NaAsSe2 (R-3m, No. 166) | PBEsol (remark: doubtful) | hole effective mass mh* harmonically averaged over directions 0.647 mₑ
CuAl2 (P2/m, No. 10) | WC | near-Fermi-level density of states (DOS, window half-width ≈ 0.2 eV) 0.285 states/eV per atom